At the DFT-r2SCAN level, Y5Cu (C2/m) shows a shortest Y–Cu distance of 2.92 Å and a dNN(Y–Y) of 3.42 Å.

According to DFT-r2SCAN, Ca2CuAuN (P2_1/m) has a shortest Cu–N distance of 1.85 Å, a shortest Ca–N distance of 2.35 Å and a shortest Cu–Au distance of 2.49 Å.

According to DFT-r2SCAN, CaIn2Ga2 (I4/mmm) has a dNN(Ga–Ga) of 2.43 Å, a shortest In–Ga distance of 2.80 Å and a shortest Ca–Ga distance of 3.47 Å.

According to DFT-r2SCAN, Ti2Rh9Sn (P4/mmm) has a shortest Ti–Rh distance of 2.65 Å, a dNN(Rh–Rh) of 2.69 Å and a shortest Rh–Sn distance of 2.73 Å.

According to DFT-r2SCAN, InNbS2 (P6_3/mmc) has a shortest Nb–S distance of 2.49 Å and a shortest In–S distance of 3.25 Å.

According to r²SCAN+U, Fr2K4Fe2O5 (C2/m) has a shortest Fe–O distance of 1.86 Å, a shortest K–O distance of 2.65 Å and a shortest Fr–O distance of 3.16 Å.

According to DFT-r2SCAN, Ba2MgCu2 (P4/mbm) has a dNN(Cu–Cu) of 2.47 Å, a shortest Ba–Cu distance of 3.33 Å and a shortest Mg–Cu distance of 3.38 Å.

According to r²SCAN+rVV10, NaBiPaS4 (Imma) has a shortest Pa–S distance of 2.72 Å, a shortest Na–S distance of 2.73 Å and a shortest Bi–S distance of 2.82 Å.

According to DFT-r2SCAN, RhGa4Al (I4/mcm) has a shortest Rh–Al distance of 2.40 Å and a shortest Rh–Ga distance of 2.65 Å.

At the r²SCAN+U level, CsRbNpF6 (P-31c) shows a shortest Np–F distance of 2.17 Å, a shortest Rb–F distance of 2.82 Å and a shortest Cs–F distance of 3.02 Å.

At the DFT-r2SCAN level, VRh2 (Pnma) shows a shortest V–Rh distance of 2.48 Å.

According to DFT-r2SCAN, ScNiRu2B (P4/mmm) has a shortest Ni–B distance of 1.91 Å, a shortest Ru–B distance of 2.06 Å and a shortest Sc–Ru distance of 2.81 Å.